{"compound": "ordered In0.625Ga0.375Sb", "space_group": "C2/m, No. 12", "method": "PBEsol", "electronic DOS in a window of about ±0.4 eV centered on the Fermi energy [states/eV per atom]": 0.564}